Simulation summary

Compound, Case, Theory, Remark, Result
bare Ag(111), "reaction TiCl4 → TiCl3* + Cl* (dissociative adsorption), 1.15 nm² cell", r2SCAN+rVV10, a structure isn't fully relaxed, "R(Ti-Cl) in the transition-state geometry, bond broken 3.22 angstrom; lower limit of the transition-state imaginary frequency 85 1/cm"
uncovered Co(0001) surface, "reaction TiCl3* → TiCl2* + Cl* (further dissociation; following TiCl4 → TiCl3* + Cl*; the grafted Ti is bonded to seven Co of the surface), 0.84 nm² surface cell", r2SCAN+rVV10, -, "R(Ti-Cl) in the transition-state geometry, bond broken 3.11 angstrom; lower limit of the transition-state imaginary frequency 108 1/cm"
bare anatase TiO2(001), "etch step *TiCl + HCl(g) → *TiCl-Cl + H (on 1 O) (HCl splitting its H-Cl bond; once the site has reacted with 1 HCl), 1.28 nm² surface cell", r2SCAN+rVV10, "the saddle covers only a later part of the step; the surface is metastable, as it has a lower form", interatomic Ti-Cl distance in the activated complex (bond made by the reaction) 2.66 angstrom; interatomic Cl-H distance in the activated complex (bond cleaved by the reaction) 1.37 angstrom; lower limit of the imaginary vibrational frequency at the transition state 206 1/cm